Simulation summary

[r2SCAN] AuYSb (space group P6₃/mmc, #194): V_zz at the Sb nucleus = -8.31 ×10²¹ V/m², (V_xx − V_yy)/V_zz at the Sb site = 0.00, Sb NQCC (absolute value) = 109 MHz, highest-frequency Sb NQR line = 32.7 MHz
[r2SCAN+U shifted to the HSE06 gap] Cu2FeOCl2 (space group Cmc21): n_∞ = 2.06, ε_∞ = 4.25, index of refraction at 589 nm = 2.15, optical anisotropy Δn in the long-wavelength limit = 0.036, birefringence at 589 nm = 0.046, photon energy at which the direct absorption coefficient reaches 1 μm⁻¹ = 2.87 eV
[r2SCAN shifted to the HSE06 gap] MgBiLiO₄ (space group Imma, #74): n_∞ = 1.96, ε_∞ = 3.86, index of refraction at 589 nm = 2.05, optical anisotropy Δn in the long-wavelength limit = 0.168, birefringence at 589 nm = 0.181, photon energy at which the direct absorption coefficient reaches 1 μm⁻¹ = 2.76 eV
[r2SCAN] Al₅CuNiBa (space group Imm2, #44): ε_2^inter(3 eV) = 17, ε_2^inter(5 eV) = 5.8
[r2SCAN] Ga₃Rh₂Sr₂ (space group C2/m, #12): spectral extent of optical hyperbolicity = 0.00 eV, mean imaginary part of the interband dielectric function from 800 to 2500 nm = 35
[r2SCAN + SOC] C15H10N2OS (space group P-1): energy separation of the spin-split valence bands = 0.00 meV, spin-splitting coefficient α_VB = 0.00 eV Å, conduction-band spin splitting = 0.00 meV, SOC-induced spin-splitting parameter α (conduction band) = 0.00 eV Å
[r2SCAN+rVV10] Cu2HgSnTe2S2 (space group Fmm2): average net Bader charge per Cu atom = 0.39 e, average net Bader charge per Hg atom = 0.33 e, average net Bader charge per Sn atom = 1.12 e, average net Bader charge per Te atom = -0.32 e, average net Bader charge per S atom = -0.80 e
[r2SCAN] ordered Mg₀.₅Zn₀.₅ (space group Pm3̄m, #221): free-carrier plasma frequency = 9.15 eV, RMS Fermi velocity = 13.9 ×10⁵ m/s, product of electrical resistivity ρ and carrier mean free path λ = 8.32 ×10⁻¹⁶ Ω m²
[HSE06] Cr₅S₄ (space group I4/m, #87): theoretical electronic band gap = 0.00 eV
[r2SCAN+rVV10] C12H8AgN2O4 (space group P21/c): C11 = 20.1 GPa, C12 = 15.4 GPa, C13 = 22.4 GPa, C22 = 20.0 GPa, C23 = 27.5 GPa, C33 = 92.5 GPa
[r2SCAN] CeV₂O₉I (space group Pbcm, #57): distance to the convex hull = 22 meV/atom, E_coh = 5.33 eV per atom, crystal density = 4.62 g/cm^3, formation energy E_f calculated with spin–orbit coupling (SOC) = -2.234 eV per atom
[r2SCAN] RbMnOSe (space group Pmmn): V/N = 22.4 A^3/atom